Task: estimate the PBEsol result for Au8In2Sb (C2/m).
Answer: formation enthalpy -0.05 eV per atom

Task: estimate the r2SCAN result for Ta2MnPd9 (I4/mmm) (I4/mmm ordering, 67% unlike pairs) (remark: not the ground state).
Answer: formation enthalpy -0.46 eV per atom

Task: estimate the PBEsol result for ScTiPd6 (P4/mmm).
Answer: formation enthalpy -0.78 eV per atom

Task: estimate the vdW-DF3-opt1 result for CuSbTe2 (Cmmm).
Answer: formation enthalpy 0.08 eV per atom

Q: What does optPBE-vdW give for YPdSn2 (P4/nmm) (remark: doubtful: it includes the strain energy of another functional's geometry)?
A: The formation enthalpy is -0.66 eV per atom.

Q: What does LDA give for ScGaN2 (R-3m)?
A: The formation enthalpy is -1.55 eV per atom.

Q: What does LDA give for MgSr (Pm-3m)?
A: The formation enthalpy is -0.08 eV per atom.

Q: What does PET-OMat-S (machine-learned potential) give for HfZrLiCuSn4 (Pmm2)?
A: The formation enthalpy is -0.31 eV per atom.